[B3LYP] C15 TmPt₂: E_f = -1.26 eV per atom
[rVV10] orthorhombic silicon disulfide: E_f = -0.64 eV per atom [experimental value: formation enthalpy -250.6 kJ/mol (298 K)]
[r2SCANh] CsOs2O6 (Fd-3m): E_f = -1.29 eV per atom
[HSE06] lithium barium gallium selenide LiBa₄Ga₅Se₁₂ (No. 114): E_f = -1.39 eV per atom